Simulation summary

Q: What does transition-state theory on rev-vdW-DF2//r²SCAN+rVV10 (no better than guessing on published processes) give for the initial uptake of Hf(NO3)4 with no inhibitor on bare copper(111) versus amorphous Al₂O₃, OH coverage 7.2 nm⁻² (under 10 Pa of precursor) (remark: this method missed its lab check on sticking probabilities; first steps on ideal surfaces, not a film's selectivity; one patch of a glass that a learned potential made; the slab has a lower form; this approach missed its lab check on selectivity; uptake on Al2O3 may be too high; uptake on Cu(111) may be too high)?
A: The log10(R_Cu(111)/R_Al₂O₃) for uptake at 150 °C is 0.0, the log10(R_Cu(111)/R_Al₂O₃) for uptake at 250 °C is 0.0 and the log10(R_Cu(111)/R_Al₂O₃) for uptake at 350 °C is 0.3.